Within SCAN, orthorhombic HfWTi2O8 in Cmm2 (remark: doubtful: it includes the strain energy of another functional's geometry) is found to have a formation energy of -3.13 eV/atom.
trigonal ordered PdTeSe0.5S0.5 in P3m1 (P3m1 configuration, 12% heteroatomic pairs) was studied in DFT-LDA, where its formation energy equals -0.36 eV/atom.
trigonal RhAl2Ni in P3m1 was studied in PET-OMat-S (machine-learned potential), where its formation energy equals -0.27 eV/atom.
orthorhombic ZnCuSi2 in Pmn2_1 was studied in PET-OMat-S (machine-learned potential), where its formation energy equals 0.22 eV/atom.
Within DFT (PBE), trigonal Pb3P2As4I4 in P3m1 is found to have a formation energy of 0.13 eV/atom.
Within DFT-LDA, Ti3Ir3GeSi2 in P-62m is found to have a formation energy of -0.89 eV/atom.
cubic HfAu in Pm-3m was studied in AM05, where its formation energy equals -0.44 eV/atom.
GaS in P63mc was studied in PBE+D3(BJ), where its formation energy equals -0.73 eV/atom. As measured, GaS (P63/mmc) has a formation enthalpy of -194.1 kJ/mol, or -1.006 eV/atom (298 K).
Within r2SCAN meta-GGA, monoclinic B3Al2Sb5 in C2 is found to have a formation energy of 0.19 eV/atom.
Within PBE+D4, trigonal ordered AlSe0.5S0.5 in P3m1 is found to have a formation energy of -0.78 eV/atom.
Within r2SCAN meta-GGA, cubic ordered Mn3Al0.5Ga0.5C in Fm-3m (ferromagnetically ordered) (remark: doubtful: it includes the strain energy of another functional's geometry) is found to have a formation energy of -0.12 eV/atom.
Within r²SCAN+rVV10, orthorhombic ZrAlB4 in Pmmm (remark: doubtful: it includes the strain energy of another functional's geometry) is found to have a formation energy of -0.49 eV/atom.
Within SevenNet-l3i5 (machine-learned potential), orthorhombic RuCoPtNi in Pmmm is found to have a formation energy of 0.06 eV/atom.
Within DFT (PBE), tetragonal Zr4NiP in P4/mcc is found to have a formation energy of -0.68 eV/atom.
Within AM05, tetragonal cadmium gallium oxide in I-4 is found to have a formation energy of -1.57 eV/atom. In experiments on CdGa2O4 (Fd-3m), the formation enthalpy is -324.1 kcal/mol, or -2.008 eV/atom (298 K).
Within PET-OMat-S+D3(BJ) (machine-learned potential), tetragonal Cu2PbTiSe4 in I-4 is found to have a formation energy of -0.42 eV/atom.
Within DFT (PBEsol), orthorhombic PbSrSn2Se6 in Imm2 is found to have a formation energy of -0.57 eV/atom.
Within r²SCAN+D3(BJ), orthorhombic AlB7N8 in Pmm2 is found to have a formation energy of -1.16 eV/atom.
tetragonal ordered PbTe0.5S0.5 in P4/mmm was studied in rev-vdW-DF2, where its formation energy equals -0.49 eV/atom.
Within PET-OMat-S (machine-learned potential), monoclinic ordered RuGe0.5Si0.5 in P2_1 is found to have a formation energy of -0.42 eV/atom.
Within LAK, monoclinic Tl6ClBr5 in C2/m (remark: doubtful: it includes the strain energy of another functional's geometry) is found to have a formation energy of -1.22 eV/atom.
Within PET-MAD-S 1.6 (machine-learned potential), cubic sodium monosilicide in Pm-3m is found to have a formation energy of 0.46 eV/atom.
Within DFT-LDA, rhombohedral Hf3ZrCN3 in R3m is found to have a formation energy of -2.10 eV/atom.
SnGeSe4 in P-3m1 was studied in DFT-LDA, where its formation energy equals -0.21 eV/atom.